Simulation summary

Crystal  Symmetry  Theory  Remark  E<sub>form</sub> [eV atom⁻¹]
barium manganate(V)  R-3m  revPBE  doubtful: it includes the strain energy of another functional's geometry  -2.11
RuMo  R-3m  SCAN  doubtful: it includes the strain energy of another functional's geometry  0.19
Cd3BiPAs2  P-6m2  PBEsol  doubtful: it includes the strain energy of another functional's geometry  0.14
Li7TaO6  R3  MACE-MPA-0 (machine-learned potential)  -  -2.31
Hf3W3C5  Cm  MACE-MPA-0 (machine-learned potential)  -  -0.56
Sn2Sc2SeTe4  Cm  PBEsol  -  -0.81
AuInS2  P3m1  PBEsol  -  -0.24
Cd<sub>2</sub>Zn<sub>3</sub>S<sub>3</sub>Se<sub>2</sub>  R3m  PBE  -  -0.67
Sr<sub>2</sub>LaBiO<sub>6</sub>  P4/mmm  MACE-MPA-0 (machine-learned potential)  -  -2.29
YLuO3  P3m1  PBEsol  -  -3.59
NdCr<sub>2</sub>BAs  Cmcm  PBE  -  -0.25
GeScGaTe<sub>4</sub>  I-4m2  PBE  -  -0.42
TiTa<sub>2</sub>C<sub>3</sub>  P-3m1  r2SCAN  -  -0.87
Ce<sub>3</sub>HfO<sub>8</sub>  C2/m  PBEsol  -  -3.47
TiHfNb<sub>3</sub>Ru<sub>5</sub>  Pm  SevenNet-l3i5 (machine-learned potential)  -  -0.41
GaNbCS  R3m  r2SCAN  -  -0.34